Simulation summary

reaction RhO(hfac)* → Rh(hfac)* + O* on Rh(111), hfac: hexafluoroacetylacetonate by RPBE//rev-vdW-DF2 (remark: this method puts whole depositions too far uphill) → reaction energy (each species adsorbed separately) 0.19 eV
Cu native-oxide surrogate, Cu₂O(100) with 5.6 bridging OH per square nanometer, reaction [C4H12NSi]* + Ru(tmm)(CO)3 → [C4H12NSi]Ru(tmm)(CO)2* + CO (Ru(tmm)(CO)3 = tricarbonyl(trimethylenemethane)ruthenium) at a full inhibitor layer of bis(dimethylamino)dimethylsilane (bound by SiMe2(NMe2)2 + H* → SiC4H12N* + C2H7N; 1.4 per nm²), cell footprint 1.43 nm² by rev-vdW-DF2//r2SCAN+rVV10 (remark: not checked against measurements) → reaction energy (from the separated reactants to the adsorbed products) 0.69 eV, reaction energy (from the separated reactants to the separated products) 0.92 eV
H* + MoH₂* → H₂* + MoH* on Si-terminated Mo₃Si(110) by rev-vdW-DF2 (remark: this method puts whole depositions too far uphill) → reaction energy (each species adsorbed separately) -0.04 eV
surface reaction cyclo[C(CH₂CH₃)(SiI₂)CHCHCHCH](ads) → EtCp(ads) + SiI₂(ads) on CoSi₂(111) with Si termination by optB88-vdW//rev-vdW-DF2 (remark: not checked against measurements) → reaction energy (each species adsorbed separately) -0.33 eV
bare Ru(0001) slab, reaction RuO4 → RuO3* + O* at a full inhibitor layer of (dimethylamino)trimethylsilane (bound by SiMe3(NMe2) → SiC5H14N* + ½ H2; 1.9 per nm²), less one molecule per cell,, cell footprint 1.57 nm² by r2SCAN+rVV10 (remark: not checked against measurements) → reaction energy (from the separated reactants to the adsorbed products) -5.76 eV
elementary step Ti(NH)Br₂* → TiBr₂* + NH* on TiN(100) with mixed N/Ti termination by RPBE//rev-vdW-DF2 (remark: this method puts whole depositions too far uphill) → reaction energy (each species adsorbed separately) 1.82 eV
SiOCH model surface of methylated a-SiO₂ (2.8 Si-CH₃/nm², 1.4 OH/nm²), reaction O-H* + B2H6 → O-BH2* + BH3* + H2 (with further changes of bonds), cell footprint 1.45 nm² by HSE06-D3(BJ)//r2SCAN+rVV10 (remark: not checked against measurements; one patch of a glass that a learned potential made; other bonds change too; the slab may have a lower form) → reaction energy (from the separated reactants to the adsorbed products) 0.08 eV, reaction energy (from the separated reactants to the separated products) 0.46 eV, desorption energy of the gaseous product 0.38 eV
clean Si(001)-2×1, strained by −3.0% in its plane, reaction C (adatom) + Si (top layer) → C (top layer) + Si (adatom) (an adatom's exchange into the top layer), 2.22 nm² cell by rev-vdW-DF2//r2SCAN+rVV10 (remark: not checked against measurements) → reaction energy -0.56 eV